We ran PBEsol on the neutral point defect Ga$_{As}$ in GaAl$_4$P$_4$As [R3m, no. 160] (70-atom cell) and found that its theoretical highest occupied to lowest unoccupied eigenvalue gap is 0.000 eV.
We ran PBEsol on a (11$\bar{2}$0)-oriented surface of InAlNSb [P3m1, no. 156] (3.9 Å film) and found that its surface energy is 0.25 J/m^2.
We ran r²SCAN on the point defect Si$_{Zn}$ in Ti$_2$ZnN MAX phase (25% Si) and found that its lattice constant a is 3.000 Å, its lattice constant c is 13.15 Å, its mean distance between the dopant and its 12 nearest neighbours is 2.826 Å and its change in cell volume per atom is -1.444 %.
We ran r²SCAN on Sr$_3$Li$_2$AuSn$_3$ [R32, no. 155] and found that its density of electronic states g(E) within roughly 0.4 eV on either side of the Fermi level is 0.289 states/eV per atom.